Computed values

crystal & space group & case & theory & remark & result \\
\hline
(100)-oriented WNi3 surface & I4/mmm & 5.3 Å thick film & r2SCAN & - & computed band gap 0.0 eV \\
(11-20)-oriented YGaGe surface & P3m1 & 8.2 Å thick film & LDA & - & WF 4.3 eV \\
Fe4Pt2Pd2Ni & C2/m & (100) surface, 10.7 Å film & HSE06 & - & computed band gap 0.0 eV \\
(100)-oriented Rb2CaBr4 surface & C2/m & 12.2 Å thick film & LDA & - & IP 6.1 eV \\
MnCoPtZn & F-43m & Ni substitutional on Co (NiCo), 1 out of 8 & r2SCAN & - & lattice parameter a 5.967 Å; average bond length at the dopant site (8 nearest neighbors) 2.591 Å; atomic volume change ΔΩ/Ω0 -0.074 % \\
Bi5SbSe3Te6 & Cm & two-dimensional structure, layer count 2 & HSE06+D3(BJ) & - & computed band gap 0.9 eV \\
Pd3Ag7 & P-1 & Pt substitutional on Ag (PtAg) (site 3 of 4), 1 out of 21 & r2SCAN-L & doubtful: it includes the strain energy of another functional's geometry & substitution energy 0.0 eV \\
MgCd2Zn3S6 & P3m1 & neutral Mg on the Zn site (MgZn) (site 2 of 3), 48-atom supercell, referenced to the pure elements & AM05 & doubtful: it includes the strain energy of another functional's geometry & formation energy -1.3 eV \\